First-principles data

With r²SCAN ΔSCF on r²SCAN+rVV10 geometries, we obtain for an F atom (bonded to W; accepting an H bond from O; one of 4 alike) of intact adsorbed WOF4 on α-cristobalite SiO2 (101) with silanol number α_OH = 4.9 nm⁻² (single silanols) (areal coverage of 0.61 per square nanometer) (remark: not checked against measurements) a F 1s core-level shift with respect to W-bound F in gaseous WOF4 of -1.21 eV, an initial-state component of the F 1s binding energy shift with respect to F bound to W in gaseous WOF4 of -0.42 eV and a screening contribution to the F 1s binding energy shift with respect to F bound to W in gaseous WOF4 of -0.79 eV.
Calculations on an F atom (bonded to Hf; accepting an H bond from O; one of 3 alike) of intact adsorbed HfF4 on hydroxylated α-Al2O3(0001), with 15.3 bridging OH per nm² (coverage 0.73 per nm²) with r²SCAN ΔSCF on r²SCAN+rVV10 geometries (remark: not checked against measurements) yield a F 1s core-level shift with respect to Hf-bound F in gaseous HfF4 of -4.37 eV, an initial-state component of the F 1s binding energy shift with respect to F bound to Hf in gaseous HfF4 of -3.23 eV and a screening contribution to the F 1s binding energy shift with respect to F bound to Hf in gaseous HfF4 of -1.14 eV.